monoclinic (P21/c) ZrO2 with Al on 6.25% of the cation sites and Ta on 6.25% of the cation sites (clamped to the polar phase's (001) plane at +2% biaxial strain, in its own lowest orientation, one quasi-random Zr28Al2Ta2O64 cell) was studied in LDA (remark: not checked against measurements), where its shortest lattice parameter of the pseudocubic cell equals 5.065 Å, its intermediate pseudocubic lattice constant equals 5.076 Å and its longest edge of the pseudocubic cell equals 5.312 Å.

antipolar orthorhombic (Pbca) Hf0.5Zr0.5O2 with La on 3.12% of the cation sites, Ga on 3.12% of the cation sites and compensating vacancies on 1.56% of the O sites (stress-free, one quasi-random Hf15Zr15LaGaO63 cell) was studied in LDA (remark: not checked against measurements), where its shortest lattice parameter of the pseudocubic cell equals 4.970 Å, its intermediate pseudocubic lattice constant equals 5.029 Å and its longest edge of the pseudocubic cell equals 5.192 Å.

Hf0.5Zr0.5O2 with the monoclinic P21/c structure and 6.25% cationic substitution by Ti (+1% biaxial strain relative to the polar phase's (111) plane, lowest-energy orientation for this phase, one Hf15Zr15Ti2O64 SQS cell) was studied in r²SCAN+rVV10 (remark: not checked against measurements), where its shortest lattice parameter of the pseudocubic cell equals 4.915 Å, its intermediate pseudocubic lattice constant equals 5.074 Å and its longest edge of the pseudocubic cell equals 5.279 Å.

Within LDA, the tetragonal (P42/nmc) phase of HfO2 doped with Be on 3.12% of cation sites, with 1.56% of the O sites vacant for charge compensation (-2% biaxial strain relative to the polar phase's (001) plane, lowest-energy orientation for this phase, one Hf31BeO63 SQS cell) (remark: not checked against measurements; the tetragonal cell is distorted, and is tetragonal only on average) is found to have a shortest lattice parameter of the pseudocubic cell of 4.892 Å, an intermediate pseudocubic lattice constant of 5.057 Å and a longest edge of the pseudocubic cell of 5.078 Å.

Within LDA, the tetragonal (P42/nmc) phase of HfO2 doped with Al on 6.25% of cation sites, with 1.56% of the O sites vacant for charge compensation (-1% biaxial strain relative to the polar phase's (001) plane, lowest-energy orientation for this phase, one Hf30Al2O63 SQS cell) (remark: not checked against measurements; the tetragonal cell is distorted, and is tetragonal only on average) is found to have a shortest lattice parameter of the pseudocubic cell of 4.909 Å, an intermediate pseudocubic lattice constant of 5.039 Å and a longest edge of the pseudocubic cell of 5.115 Å.

Within r²SCAN+rVV10, antipolar orthorhombic (Pbca) Hf0.5Zr0.5O2 with Ca on 3.12% of the cation sites and compensating vacancies on 1.56% of the O sites (clamped to the polar phase's (111) plane at +3% biaxial strain, in its own lowest orientation, one quasi-random Zr16Hf15CaO63 cell) (remark: not checked against measurements) is found to have a shortest lattice parameter of the pseudocubic cell of 5.102 Å, an intermediate pseudocubic lattice constant of 5.140 Å and a longest edge of the pseudocubic cell of 5.316 Å.

Within r²SCAN, P42/nmc-phase ZrO2 with 6.25% Gd and 3.12% Ge cation substitution, compensated by vacancies on 1.56% of the O sites (no applied stress, one SQS realization with cell contents Zr29Gd2GeO63) (remark: not checked against measurements) is found to have a shortest lattice parameter of the pseudocubic cell of 5.116 Å, an intermediate pseudocubic lattice constant of 5.116 Å and a longest edge of the pseudocubic cell of 5.200 Å.

Within LDA, polar orthorhombic HfO2 (space group Pca2₁) (epitaxially strained to the (001) plane of the polar phase at -2% biaxial strain, in its own lowest-energy orientation) (remark: not checked against measurements) is found to have a shortest lattice parameter of the pseudocubic cell of 4.878 Å, an intermediate pseudocubic lattice constant of 5.079 Å and a longest edge of the pseudocubic cell of 5.199 Å.

Within LDA, monoclinic (P21/c) Hf0.25Zr0.75O2 with Ge on 3.12% of the cation sites (stress-free, one quasi-random Zr24Hf7GeO64 cell) (remark: not checked against measurements) is found to have a shortest lattice parameter of the pseudocubic cell of 5.070 Å, an intermediate pseudocubic lattice constant of 5.149 Å and a longest edge of the pseudocubic cell of 5.248 Å.

ZrO2 in the monoclinic P21/c phase, Nb substituting on 12.5% of cation sites and N on 6.25% of anion sites (no applied stress, one SQS realization with cell contents Zr28Nb4O60N4) was studied in PBEsol (remark: not checked against measurements), where its shortest lattice parameter of the pseudocubic cell equals 5.108 Å, its intermediate pseudocubic lattice constant equals 5.183 Å and its longest edge of the pseudocubic cell equals 5.291 Å.

Ga-doped m-Hf0.5Zr0.5O2 (P21/c), 6.25 cat% Ga, with 1.56% compensating O vacancies (-1% biaxial strain relative to the polar phase's (111) plane, lowest-energy orientation for this phase, one Hf15Zr15Ga2O63 SQS cell) was studied in r²SCAN+rVV10 (remark: not checked against measurements; the monoclinic phase is strongly distorted), where its shortest lattice parameter of the pseudocubic cell equals 5.054 Å, its intermediate pseudocubic lattice constant equals 5.132 Å and its longest edge of the pseudocubic cell equals 5.338 Å.

tetragonal (P42/nmc) ZrO2 with Be on 3.12% of the cation sites and compensating vacancies on 1.56% of the O sites (clamped to the polar phase's (001) plane at 0% biaxial strain, in its own lowest orientation, one quasi-random Zr31BeO63 cell) was studied in PBEsol (remark: not checked against measurements; the tetragonal cell is distorted, and is tetragonal only on average), where its shortest lattice parameter of the pseudocubic cell equals 5.060 Å, its intermediate pseudocubic lattice constant equals 5.069 Å and its longest edge of the pseudocubic cell equals 5.253 Å.

Within r²SCAN+rVV10, Mg-substituted Pbca ZrO2 (antipolar orthorhombic), Mg/(all cations) = 3.12%, compensating O vacancy site fraction = 1.56% (-3% biaxial strain relative to the polar phase's (001) plane, lowest-energy orientation for this phase, one Zr31MgO63 SQS cell) (remark: not checked against measurements) is found to have a shortest lattice parameter of the pseudocubic cell of 4.907 Å, an intermediate pseudocubic lattice constant of 5.103 Å and a longest edge of the pseudocubic cell of 5.302 Å.

ZrO2 in the monoclinic P21/c phase with cation-site fractions of 3.12% Y and 3.12% Ga and a compensating O-site vacancy fraction of 1.56% (no applied stress, one SQS realization with cell contents Zr30YGaO63) was studied in HSE06 (remark: not checked against measurements), where its shortest lattice parameter of the pseudocubic cell equals 5.159 Å, its intermediate pseudocubic lattice constant equals 5.191 Å and its longest edge of the pseudocubic cell equals 5.334 Å.

Within r²SCAN+rVV10, monoclinic (P21/c) Hf0.5Zr0.5O2 with Ba on 6.25% of the cation sites and Ta on 12.5% of the cation sites (stress-free, one quasi-random Hf13Zr13Ta4Ba2O64 cell) (remark: not checked against measurements; the monoclinic phase is strongly distorted) is found to have a shortest lattice parameter of the pseudocubic cell of 5.148 Å, an intermediate pseudocubic lattice constant of 5.195 Å and a longest edge of the pseudocubic cell of 5.424 Å.

La-substituted Pbca Hf0.5Zr0.5O2 (antipolar orthorhombic), La/(all cations) = 6.25%, compensating O vacancy site fraction = 1.56% (+3% biaxial strain relative to the polar phase's (111) plane, lowest-energy orientation for this phase, one Hf15Zr15La2O63 SQS cell) was studied in PBEsol (remark: not checked against measurements), where its shortest lattice parameter of the pseudocubic cell equals 5.132 Å, its intermediate pseudocubic lattice constant equals 5.138 Å and its longest edge of the pseudocubic cell equals 5.312 Å.

the tetragonal (P42/nmc) phase of HfO2 doped with Tm on 12.5% of cation sites, with 3.12% of the O sites vacant for charge compensation (no applied stress, one SQS realization with cell contents Hf28Tm4O62) was studied in PBEsol (remark: not checked against measurements; the tetragonal cell is distorted, and is tetragonal only on average; nearer to cubic than to tetragonal), where its shortest lattice parameter of the pseudocubic cell equals 5.092 Å, its intermediate pseudocubic lattice constant equals 5.101 Å and its longest edge of the pseudocubic cell equals 5.111 Å.

Within r²SCAN+rVV10, P42/nmc-phase HfO2 whose cation sites are 6.25% V and whose anion sites are 3.12% N (no applied stress, one SQS realization with cell contents Hf30V2O62N2) (remark: not checked against measurements) is found to have a shortest lattice parameter of the pseudocubic cell of 5.044 Å, an intermediate pseudocubic lattice constant of 5.045 Å and a longest edge of the pseudocubic cell of 5.190 Å.

P42/nmc tetragonal HfO2 containing 6.25% titanium on the metal sites (no applied stress, one SQS realization with cell contents Hf30Ti2O64) was studied in r²SCAN (remark: not checked against measurements), where its shortest lattice parameter of the pseudocubic cell equals 5.057 Å, its intermediate pseudocubic lattice constant equals 5.058 Å and its longest edge of the pseudocubic cell equals 5.210 Å.

Ca-substituted Pbca ZrO2 (antipolar orthorhombic), Ca/(all cations) = 3.12%, compensating O vacancy site fraction = 1.56% (+3% biaxial strain relative to the polar phase's (111) plane, lowest-energy orientation for this phase, one Zr31CaO63 SQS cell) was studied in PBEsol (remark: not checked against measurements), where its shortest lattice parameter of the pseudocubic cell equals 5.110 Å, its intermediate pseudocubic lattice constant equals 5.143 Å and its longest edge of the pseudocubic cell equals 5.321 Å.

Within PBEsol, the tetragonal (P42/nmc) phase of HfO2 doped with Ba on 3.12% of cation sites, with 1.56% of the O sites vacant for charge compensation (0% biaxial strain relative to the polar phase's (001) plane, lowest-energy orientation for this phase, one Hf31BaO63 SQS cell) (remark: not checked against measurements; the tetragonal cell is distorted, and is tetragonal only on average) is found to have a shortest lattice parameter of the pseudocubic cell of 5.020 Å, an intermediate pseudocubic lattice constant of 5.098 Å and a longest edge of the pseudocubic cell of 5.249 Å.

m-phase HfO2 (P21/c) containing gadolinium at 3.12% and tantalum at 3.12% of all cations (no applied stress, one SQS realization with cell contents Hf30GdTaO64) was studied in LDA (remark: not checked against measurements), where its shortest lattice parameter of the pseudocubic cell equals 5.056 Å, its intermediate pseudocubic lattice constant equals 5.149 Å and its longest edge of the pseudocubic cell equals 5.218 Å.

Within PBEsol, m-phase HfO2 (P21/c) containing yttrium at 9.38% and phosphorus at 9.38% of all cations (no applied stress, one SQS realization with cell contents Hf26Y3P3O64) (remark: not checked against measurements) is found to have a shortest lattice parameter of the pseudocubic cell of 5.150 Å, an intermediate pseudocubic lattice constant of 5.196 Å and a longest edge of the pseudocubic cell of 5.363 Å.

Within r²SCAN, gadolinium and tantalum co-doped o-Hf0.5Zr0.5O2 (Pbcn), dopant contents 6.25% Gd and 6.25% Ta of cation sites (no applied stress, one SQS realization with cell contents Hf14Zr14Gd2Ta2O64) (remark: not checked against measurements) is found to have a shortest lattice parameter of the pseudocubic cell of 4.970 Å, an intermediate pseudocubic lattice constant of 5.233 Å and a longest edge of the pseudocubic cell of 5.739 Å.

Y-doped m-Hf0.5Zr0.5O2 (P21/c), 6.25 cat% Y, with 1.56% compensating O vacancies (-1% biaxial strain relative to the polar phase's (001) plane, lowest-energy orientation for this phase, one Hf15Zr15Y2O63 SQS cell) was studied in r²SCAN (remark: not checked against measurements), where its shortest lattice parameter of the pseudocubic cell equals 5.016 Å, its intermediate pseudocubic lattice constant equals 5.225 Å and its longest edge of the pseudocubic cell equals 5.367 Å.

Nd-doped m-HfO2 (P21/c), 18.8 cat% Nd, with 4.69% compensating O vacancies (no applied stress, one SQS realization with cell contents Hf26Nd6O61) was studied in r²SCAN (remark: not checked against measurements), where its shortest lattice parameter of the pseudocubic cell equals 5.209 Å, its intermediate pseudocubic lattice constant equals 5.251 Å and its longest edge of the pseudocubic cell equals 5.348 Å.

ZrO2 in the monoclinic P21/c phase with cation-site fractions of 12.5% La and 6.25% Ti and a compensating O-site vacancy fraction of 3.12% (no applied stress, one SQS realization with cell contents Zr26La4Ti2O62) was studied in PBEsol (remark: not checked against measurements), where its shortest lattice parameter of the pseudocubic cell equals 5.174 Å, its intermediate pseudocubic lattice constant equals 5.221 Å and its longest edge of the pseudocubic cell equals 5.346 Å.

the tetragonal (P42/nmc) phase of Hf0.5Zr0.5O2 doped with Sr on 6.25% of cation sites, with 3.12% of the O sites vacant for charge compensation (-2% biaxial strain relative to the polar phase's (001) plane, lowest-energy orientation for this phase, one Hf15Zr15Sr2O62 SQS cell) was studied in PBEsol (remark: not checked against measurements; the tetragonal cell is distorted, and is tetragonal only on average), where its shortest lattice parameter of the pseudocubic cell equals 4.939 Å, its intermediate pseudocubic lattice constant equals 5.160 Å and its longest edge of the pseudocubic cell equals 5.207 Å.

monoclinic (P21/c) Hf0.5Zr0.5O2 with Mg on 6.25% of the cation sites and compensating vacancies on 3.12% of the O sites (stress-free, one quasi-random Hf15Zr15Mg2O62 cell) was studied in r²SCAN (remark: not checked against measurements), where its shortest lattice parameter of the pseudocubic cell equals 5.139 Å, its intermediate pseudocubic lattice constant equals 5.171 Å and its longest edge of the pseudocubic cell equals 5.308 Å.

Within LDA, Sr-doped m-ZrO2 (P21/c), 3.12 cat% Sr, with 1.56% compensating O vacancies (+2% biaxial strain relative to the polar phase's (111) plane, lowest-energy orientation for this phase, one Zr31SrO63 SQS cell) (remark: not checked against measurements) is found to have a shortest lattice parameter of the pseudocubic cell of 4.934 Å, an intermediate pseudocubic lattice constant of 5.089 Å and a longest edge of the pseudocubic cell of 5.306 Å.

tetragonal HfO2:Ga,Nb (P42/nmc, 12.5% Ga and 12.5% Nb relative to all cations) (no applied stress, one SQS realization with cell contents Hf24Ga4Nb4O64) was studied in r²SCAN (remark: not checked against measurements; the tetragonal cell is distorted, and is tetragonal only on average), where its shortest lattice parameter of the pseudocubic cell equals 5.012 Å, its intermediate pseudocubic lattice constant equals 5.029 Å and its longest edge of the pseudocubic cell equals 5.307 Å.

Within r²SCAN, Yb-substituted Pbca Hf0.5Zr0.5O2 (antipolar orthorhombic), Yb/(all cations) = 18.8%, compensating O vacancy site fraction = 4.69% (no applied stress, one SQS realization with cell contents Hf13Zr13Yb6O61) (remark: not checked against measurements; a more distorted form of the stress-free antipolar phase is lower) is found to have a shortest lattice parameter of the pseudocubic cell of 5.102 Å, an intermediate pseudocubic lattice constant of 5.144 Å and a longest edge of the pseudocubic cell of 5.224 Å.